First-principles data

compound  symmetry  method  result
C18H12N2S2  C2  r2SCAN+rVV10  calculated energy band gap 3.24 eV
LaMgAuTe₃  P2₁/m  r2SCAN+rVV10  electron effective mass at 2° from the a axis 0.16 m0; electron effective mass along the b axis 0.19 m0; conduction-band effective mass at 2° from the normal to the (001) plane 4.1 m0
Ag₂AuSn  I4̄m2  DFT-r2SCAN  interband ε2 at 0.5 eV 73; interband ε2 at 0.75 eV 73; interband ε2 at 1 eV 54; interband ε2 at 1.25 eV 33; interband ε2 at 1.5 eV 25; interband ε2 at 2 eV 19
Cu₂NiTi₃(PO₄)₆  P1  r2SCAN+U shifted to the HSE06 gap  static refractive index n(0) 1.83; optical permittivity ε_opt 3.35; n at 589 nm 1.89; double refraction at long wavelengths 0.102; birefringence Δn at 589 nm 0.137; direct absorption onset at α = 1 μm⁻¹ 2.68 eV